Simulation summary

r²SCAN+D3(BJ) run on A15 IrV3 finished: DOS near EF (about ±0.2 eV) = 0.511 states/eV per atom
PBEsol run on AgPdLu2 [P4/mmm, No. 123], uniaxial strain ε = +1.5% along [110] (remark: doubtful) finished: DOS near EF (about ±0.2 eV) = 0.562 states/eV per atom, Fermi-surface average of vF = 6.608 10⁵ m/s
N12 run on Al4CuPdCa2 [Amm2, No. 38] finished: DOS near EF (about ±0.2 eV) = 0.395 states/eV per atom
r2SCAN run on Ga2Ni3W [P4/mmm, No. 123] finished: DOS near EF (about ±0.2 eV) = 0.591 states/eV per atom, directionally averaged bare plasma frequency = 5.694 eV, intraband plasma frequency ωp (E ∥ ab) = 6.102 eV, ħω_p,c = 4.776 eV, ρ0λ averaged over transport directions = 8.377 10⁻¹⁶ Ω m², ρλ figure of merit for basal-plane transport = 7.072 10⁻¹⁶ Ω m²
LDA run on Sn2AlCuO6 [R3, No. 146], 8 GPa finished: DOS near EF (about ±0.2 eV) = 0.628 states/eV per atom
r2SCAN run on PbNb2 [I4/mmm, No. 139] finished: DOS near EF (about ±0.2 eV) = 0.410 states/eV per atom, Fermi-surface average of vF = 4.515 10⁵ m/s
HSEsol run on ZnFe2Ti3 [P4/mmm, No. 123] finished: DOS near EF (about ±0.2 eV) = 0.169 states/eV per atom, G_VRH = 118.3 GPa, Young's modulus E in the Hill approximation = 293.5 GPa, c11 = 370.6 GPa, c12 = 88.12 GPa, c13 = 126.9 GPa
LDA run on InAgSe2 [R-3m, No. 166], uniaxial strain ε = +0.75% along [1-100] finished: DOS near EF (about ±0.2 eV) = 0.359 states/eV per atom, Fermi-surface average of vF = 4.238 10⁵ m/s, elastic strain energy = 0.279 meV atom⁻¹, stress along the uniaxial loading direction (positive for tension) = 0.584 GPa
r2SCAN run on YCoGa2 [Cmcm] finished: DOS near EF (about ±0.2 eV) = 0.766 states/eV per atom
HSE06 run on SnBa3O [Pm-3m, No. 221], using the Sr3SnO cell parameters finished: DOS near EF (about ±0.2 eV) = 0.050 states/eV per atom
r2SCAN run on LaAgSi [I41md], -2.4% biaxial strain in the (001) plane finished: DOS near EF (about ±0.2 eV) = 0.640 states/eV per atom, elastic strain energy = 13.03 meV atom⁻¹, average of the two in-plane principal stresses (tension taken as positive) = -3.857 GPa
HSE06 run on Zr2Ir3Cd2 [R-3m] finished: DOS near EF (about ±0.2 eV) = 0.404 states/eV per atom, G_VRH = 47.28 GPa, Young's modulus E in the Hill approximation = 128.1 GPa, c11 = 254.1 GPa, c12 = 128.4 GPa, c13 = 86.97 GPa
PBEsol run on Sn2ZnZr [P4/mmm, No. 123], using the ZrZnAl2 cell parameters finished: DOS near EF (about ±0.2 eV) = 0.455 states/eV per atom, Fermi-surface average of vF = 6.999 10⁵ m/s
LAK run on In4AgCu [P4/mmm, No. 123], using the AuAgIn4 cell parameters finished: DOS near EF (about ±0.2 eV) = 0.358 states/eV per atom
revTPSS run on Zr2AlN3 [Immm] finished: DOS near EF (about ±0.2 eV) = 0.249 states/eV per atom
vdW-DF3-opt2 run on Ta4CP2N [P-3m1] finished: DOS near EF (about ±0.2 eV) = 0.457 states/eV per atom